Calculated properties

crystal; symmetry; system; functional; remark; result; measured
RbCuTiN2; P-4m2; -; r²SCAN; -; direction-averaged hole mass mh (harmonic mean) 1.500 m₀; -
ordered CdS0.5Se0.5; Cm; -; GGA-PBE; -; V/N 28 Å³ per atom; -
TiTaSi4; C2/m; +1% isotropic strain within the (001) plane; GGA-PBE; -; average DOS within approximately ±0.4 eV of the Fermi level 0.415 states/eV per atom; -
Na3SbS4; I-43m; -; LDA (VWN); -; calculated lowest direct bandgap 1.835 eV; -
GaNbO4; Cmmm; +1.5% biaxial strain parallel to (001), zero out-of-plane strain; HSE06@PBE; -; calculated band-gap energy 3.4 eV; -
ordered In0.5Ga0.5N; P-4m2; -0.5% isotropic strain within the (001) plane; GGA-PBEsol; -; lowest Γ-point phonon frequency excluding acoustic modes (imaginary reported as negative) 144.3 cm-1; -
MgPbZn2Te4; P-4m2; -; MACE-MPA-0 (machine-learned potential); -; V/N 35 Å³ per atom; -
Bi2Sb4Se3Te6; -; two-dimensional (2D) nanosheet, biaxial in-plane strain ε = +4%; GGA-PBEsol; -; ionization potential (IP) 5.4 eV; -
Al3InP2As2; Fmm2; -; GGA-PBE; -; V/N 23 Å³ per atom; -
GeHf2N4; R3m; -; GGA-PBEsol; -; calculated lowest direct bandgap 0.693 eV; -
SnSb2S2Te2; -; sheet; GGA-PBE; -; lowest Γ-point phonon frequency excluding acoustic modes (imaginary reported as negative) 26.09 cm-1; -
ordered In0.2Ga0.8As; R3m; at 8 GPa; GGA-PBEsol; -; volumetric strain -9.342 %; -
IrCoSi2; Pmn21; -; PET-OMat-S (machine-learned potential); without LO-TO splitting; highest optical phonon frequency at Γ 474 cm-1; -
Hf2S3O; P21; -2.4% isotropic strain within the (001) plane; GGA-PBE; -; "a-axis length 5.704 Å; lattice parameter b 5.839 Å; c 6.729 Å; theoretical density 6.983 g/cm³; average nearest-neighbor distance 2.288 Å; shortest O–X distance (X in the first shell) 2.083 Å"; -
Ge5Si6; C2/c; at 6 GPa; RPBE; -; average DOS within approximately ±0.4 eV of the Fermi level 0.385 states/eV per atom; -
10H-ZnS; -; at 1.5 GPa; r²SCAN+D3(BJ)-ATM; -; me* 0.20 m₀; ZnS (phase not stated) at ambient pressure: electron mass = 0.28 m_e (300 K)